Calculated properties

compound & space group & case & functional & surface energy [J m⁻²] \\
\hline
(1 0 2)-oriented AlZn$_2$CuSe$_4$ surface & I$\bar{4}$2m, No. 121 & - & r2SCAN+rVV10 & 0.6 \\
CsPb26Se26F & Fm-3m & (110) surface & r2SCAN & 0.3 \\
Zr2Fe3Ni & R-3m & (10-14) surface & r2SCAN & 2.5 \\
PbLa2ZrO7 & Imma & (010) surface & r2SCAN & 1.1 \\
(1 1 0)-oriented HgNa$_2$Te surface & Fm$\bar{3}$m, No. 225 & - & r2SCAN+rVV10 & 0.4 \\
(0 2 1)-oriented CuP$_{15}$ surface & P2$_1$, No. 4 & - & r2SCAN & 0.1 \\
CdPbI₄ & I4₁/a & (110)-oriented surface & r2SCAN+rVV10 & 0.2 \\
(0001)-oriented NbBiCe$_2$Ba$_4$O$_{12}$ surface & R$\bar{3}$, No. 148 & - & r2SCAN & 0.5 \\